DFT results

transition-state theory on optB88-vdW//r2SCAN+rVV10 gives MoO2Br2 adsorbed on a full inhibitor layer of (dimethylamino)trimethylsilane (bound by SiMe3(NMe2) → SiC5H14N* + ½ H2; 2.0 per nm²), less one molecule per cell, on clean W(110) (cell footprint 1.48 nm², gas pressure set to 10 Pa) (remark: not checked against measurements; with estimated vibrations) a log10 of the equilibrium fractional coverage by the intact molecule, ignoring reactions (400 °C) of 0.0.

transition-state theory on rev-vdW-DF2//r2SCAN+rVV10 predicts that Mo(CO)6 adsorbed on a full inhibitor layer of 3-hexyne (bound by hexyne → C6H9* + ½ H2; 2.8 per nm²) on clean TiN (100) facet (cell footprint 1.78 nm², gas pressure set to 10 Pa) (remark: not checked against measurements; its electronic state is in doubt; with estimated vibrations) has a log10 of the equilibrium fractional coverage by the intact molecule, ignoring reactions (250 °C) of -10.1.

transition-state theory on rev-vdW-DF2//r2SCAN+rVV10 gives tricarbonyl(trimethylenemethane)ruthenium adsorbed on a full inhibitor layer of (dimethylamino)trimethylsilane (bound by SiMe3(NMe2) → SiC5H14N* + ½ H2; 1.9 per nm²) on bare Cu(110) (1.08 nm² cell, gas at 10 Pa) (remark: not checked against measurements; with estimated vibrations) a log10 of the equilibrium fractional coverage by the intact molecule, ignoring reactions (250 °C) of -9.2.

transition-state theory on r2SCAN+rVV10 gives bis(cyclopentadienyl)ruthenium adsorbed on amorphous SiO2 after drying, with exposed, strained Si and a free OH coverage of 1.4 per nm² (cell footprint 1.45 nm², gas pressure set to 10 Pa) (remark: not checked against measurements; one patch of a glass that a learned potential made; the slab has a lower form) a log10 of the equilibrium fractional coverage by the intact molecule, ignoring reactions (250 °C) of -5.2.

transition-state theory on HSE06-D3(BJ)//r2SCAN+rVV10 predicts that tricarbonyl(trimethylenemethane)ruthenium adsorbed on a full inhibitor layer of butanethiol (bound by BuSH + NH2* → C4H9S* + NH3; 3.4 per nm²) on Si(100)-(2×1) surface with one NH2 and one H per dimer and all NH2 groups aligned on one side of the row (cell footprint 1.18 nm², gas pressure set to 10 Pa) (remark: not checked against measurements; with estimated vibrations) has a log10 of the equilibrium fractional coverage by the intact molecule, ignoring reactions (250 °C) of -9.9.

transition-state theory on r2SCAN+rVV10 predicts that HfCl4 adsorbed on a full inhibitor layer of aniline (bound by aniline → C6H6N* + H*; 1.7 per nm²) on amorphous HfO2 with no terminating surface groups (cell footprint 1.19 nm², gas pressure set to 10 Pa) (remark: not checked against measurements; one patch of a glass that a learned potential made; with estimated vibrations) has a log10 of the equilibrium fractional coverage by the intact molecule, ignoring reactions (250 °C) of 0.0.

transition-state theory on r2SCAN+rVV10 predicts that H2 adsorbed on a full inhibitor layer of bis(dimethylamino)dimethylsilane (bound by SiMe2(NMe2)2 + H* → SiC4H12N* + C2H7N; 1.9 per nm²) on disordered RuO2 on Ru(0001) with an OH density of 3.8 nm⁻² (ruthenium native-oxide model) (cell footprint 1.57 nm², gas pressure set to 10 Pa) (remark: this method missed its lab check on layers' densities and losses; one patch of a glass that a learned potential made; the reference surface relaxed to a lower form) has a log10 of the equilibrium fractional coverage by the intact molecule, ignoring reactions (250 °C) of -8.2.

transition-state theory on r2SCAN+rVV10 gives HfCl4 adsorbed on a full inhibitor layer of p-toluidine (bound by toluidine → C7H8N* + ½ H2; 1.9 per nm²) on bare Ru(0001) (1.57 nm² cell, gas at 10 Pa) (remark: not checked against measurements; with estimated vibrations) a log10 of the equilibrium fractional coverage by the intact molecule, ignoring reactions (250 °C) of -3.2.

transition-state theory on optB88-vdW//r2SCAN+rVV10 gives HfCl4 adsorbed on a full inhibitor layer of (dimethylamino)trimethylsilane (bound by SiMe3(NMe2) → SiC5H14N* + ½ H2; 1.9 per nm²) on bare cubic-phase TaN(100) with a distortion (cell footprint 1.54 nm², gas pressure set to 10 Pa) (remark: not checked against measurements; its electronic state is in doubt; the ideal slab's distortion is peculiar to this cell; with estimated vibrations) a log10 of the equilibrium fractional coverage by the intact molecule, ignoring reactions (250 °C) of 0.0.

transition-state theory on rev-vdW-DF2//r2SCAN+rVV10 predicts that H2 adsorbed on β-Si3N4(0001) with 6.0 OH and 6.0 NH per nm², carrying the product of O-H* + MoCp2H2 → O-MoH(C5H5)2* + H2 (cell footprint 1.50 nm², gas pressure set to 10 Pa) (remark: not checked against measurements; the slab has a lower form) has a log10 of the equilibrium fractional coverage by the intact molecule, ignoring reactions (250 °C) of -7.4.

transition-state theory on optB88-vdW//r2SCAN+rVV10 predicts that H2 adsorbed on AlN(0001), with NH2 on three in four of the top Al atoms and NH3 on the rest, carrying the product of N-H* + Mo(NMe2)4 → N-Mo(NMe2)3* + HNMe2 (cell footprint 1.00 nm², gas pressure set to 10 Pa) (remark: not checked against measurements; its electronic state is in doubt; the polar slab has an unscreened field; the precursor's own reaction is doubtful; the reference surface relaxed to a lower form) has a log10 of the equilibrium fractional coverage by the intact molecule, ignoring reactions (250 °C) of -6.8.

transition-state theory on rev-vdW-DF2//r2SCAN+rVV10 predicts that H2 adsorbed on a full inhibitor layer of 3-hexyne (bound by hexyne + H* → C6H11*; 2.7 per nm²) on amorphous MoO3 slab with a surface OH density of 4.1 per nm², modeling the native oxide on molybdenum (cell footprint 1.46 nm², gas pressure set to 10 Pa) (remark: r2SCAN+rVV10 missed its lab check on layers' densities and losses; one patch of a glass that a learned potential made) has a log10 of the equilibrium fractional coverage by the intact molecule, ignoring reactions (250 °C) of -8.6.